LDA run on OSn (Pmn2_1, #31) (remark: doubtful: it includes the strain energy of another functional's geometry) finished: energy relative to the Cmc21 structure = -37.51 meV/atom